(11-20) Zn2MgSSe2 surface (P3m1), 4.0 Å film
functional: optPBE-vdW
remark: doubtful: it includes the strain energy of another functional's geometry
surface energy: 0.43 J/m²

CdAlSbSe (R3m), (11-20) surface, 10.8 Å film
functional: HSE06 hybrid DFT
surface energy: 0.44 J/m²

(100) AlIn4PAs4 surface (I-4m2), 8.4 Å film
functional: r2SCAN meta-GGA
surface energy: 0.64 J/m²

(100) Cu2RuTa surface (I4/mmm), 7.3 Å film
functional: N12
remark: doubtful: it includes the strain energy of another functional's geometry
surface energy: 2.44 J/m²